In experiments on AlAs (F-43m), the ionisation energy is 6 eV.
Task: estimate the PBEsol+D3 result for the (110) surface plane of cubic AlAs (film thickness 4.1 Å).
Answer: valence band maximum below the vacuum level 5.60 eV

Q: What does DFT-PBEsol give for the (110) surface plane of cubic lithium rhodium arsenide LiRh₂As (Fm3̄m, cubic) (film thickness 6.2 Å)?
A: The WF is 3.89 eV.

Task: estimate the DFT (LDA) result for trigonal MnSiSb₂ (P3m1, trigonal).
Answer: density of states within about 0.2 eV of the Fermi energy 0.453 states/eV per atom, average vF 4.373 10⁵ m/s, electron spin polarization in an energy window around EF -30.41 % and highest spin magnetic moment among all atomic sites 3.988 Bohr magnetons

Q: What does DFT (LDA) give for the (112̄0) surface plane of trigonal scandium yttrium aluminum nitride ScYAlN₃ (P3m1, trigonal) (film thickness 6.3 Å)?
A: The valence band maximum below the vacuum level is 3.64 eV.

Q: What does SevenNet-0 (machine-learned potential) give for Hf2Nb2Mo2C5 (Cm)?
A: The arithmetic mean of the Voigt and Reuss shear moduli is 88.62 GPa, the aggregate Young's modulus Y (VRH) is 235.9 GPa and the Hill-averaged Poisson ratio is 0.331.

Task: estimate the DFT (LDA) result for V_P⁰ (site 1 of 7) in monoclinic gallium aluminum phosphide GaAl₆P₇ (Cm, monoclinic) (42-atom simulation cell) (remark: doubtful: the moment doesn't fit the electron count, so bands are partly filled on this k-mesh).
Answer: total spin magnetic moment of the cell 0.644 Bohr magnetons and highest spin magnetic moment among all atomic sites 0.043 Bohr magnetons

Task: estimate the DFT (LDA) result for V_La⁰ in orthorhombic TaLaO₄ (24-atom simulation cell).
Answer: mean radial shift ⟨Δr⟩ of the defect's first neighbours (negative if inward) 0.101 Å and greatest distance moved by any host atom 0.980 Å

Q: What does GFN1-xTB (tight binding) give for tetragonal copper silver iodide CuAgI₂ (P4̄m2, tetragonal)?
A: The volume per atom is 32.7 Å³ per atom.

Task: estimate the HSE06@PBE result for tetragonal ordered MgS₀.₅Se₀.₅ (I4̄m2, tetragonal).
Answer: calculated largest spacing between adjacent energy levels near the Fermi level 3.618 eV and calculated ε(lowest unoccupied) − ε(highest occupied) 3.618 eV

Task: estimate the AM05 result for V_Zr⁰ (site 2 of 4) in monoclinic Zr₄HfC₂N₃ (Cm, monoclinic) (30-atom simulation cell).
Answer: density of states within about 0.4 eV of the Fermi energy 0.212 states/eV per atom

Task: estimate the DFT-PBE result for the (001) surface of Mg6SiGe2 (Immm) (20.2 Å film).
Answer: CBM depth below vacuum 3.27 eV

Q: What does PET-MAD-S 1.6 (machine-learned potential) give for the (112̄0) surface plane of rhombohedral Ti₂CN (R3̄m, rhombohedral) (film thickness 9.0 Å)?
A: The E_surf is 3.54 J m-2.

Task: estimate the DFT-PBE result for the (112̄0) surface plane of δ-WN (film thickness 5.7 Å).
Answer: mean NN distance 2.106 Å, distance between the top and bottom atomic planes of the slab 4.132 Å and separation of the closest pair of atoms 2.087 Å

Q: What does DFT-PBEsol give for the (110) surface plane of tetragonal hafnium titanium nitride HfTi₂N₃ (I4/mmm, tetragonal) (film thickness 8.7 Å)?
A: The density of states within about 0.2 eV of the Fermi energy is 0.475 states/eV per atom.

Q: What does DFT (LDA) give for EuRu4P12 (Im-3) (remark: doubtful)?
A: The density of states within about 0.4 eV of the Fermi energy is 0.362 states/eV per atom and the electron spin polarization in an energy window around EF is 45.71 %.

Q: What does r2SCAN+D4 give for In_Ga⁰ in hexagonal ordered In₀.₅Ga₀.₅S₀.₅Se₀.₅ (P6̄m2, hexagonal) (32-atom host supercell, chemical potentials taken from the elemental phases) (remark: doubtful: it includes the strain energy of another functional's geometry)?
A: The defect formation enthalpy ΔHf is 0.15 eV.

Task: estimate the DFT-PBEsol result for P_Se (6-fold site) in a sheet of Bi₂Sb₂As₂Se₂Te₇ (sublattice concentration 1/4) (remark: doubtful).
Answer: WF 5.20 eV

Task: estimate the DFT-r2SCAN result for the (112̄0) surface plane of hexagonal ordered Mo₀.₅W₀.₅N (P6̄m2, hexagonal) (film thickness 8.5 Å).
Answer: WF 4.43 eV

When bulk AlSb (F-43m) is measured, the smallest direct gap is 2.22 eV (300 K, optical).
Task: estimate the DFT (LDA) result for the (110) surface plane of B3 AlSb (film thickness 17.4 Å).
Answer: calculated smallest direct gap 1.192 eV

Q: What does DFT (LDA) give for the (112̄0) surface plane of rhombohedral GaInNAs (R3m, rhombohedral) (film thickness 5.4 Å)?
A: The E_surf is 0.35 J m-2.

Q: What does DFT-PBE give for monoclinic GaAlO3 (C2/m) (remark: doubtful: it includes the strain energy of another functional's geometry)?
A: The formation enthalpy is -2.41 eV per atom.

Task: estimate the vdW-DF-cx result for orthorhombic SnHfSiGeO₈ (Imm2, orthorhombic) (remark: doubtful: it includes the strain energy of another functional's geometry).
Answer: Sn₂SiGeO₈–Hf₂SiGeO₈ mixing energy (Immm endmembers as reference) 9.280 meV/atom

Task: estimate the DFT-PBE result for a (100) film of PdSn intermetallic (ca. 9 Å thick, outermost tin exchanged for silicon).
Answer: density of states within about 0.2 eV of the Fermi energy 0.462 states/eV per atom

Q: What does DFT-PBE give for P_Te in trigonal NiMnSeTe (P3m1, trigonal) (25% P substitution)?
A: The density of states within about 0.4 eV of the Fermi energy is 0.629 states/eV per atom, the electron spin polarization in an energy window around EF is 10.80 %, the total spin magnetic moment of the cell is 12.02 Bohr magnetons and the highest spin magnetic moment among all atomic sites is 3.336 Bohr magnetons.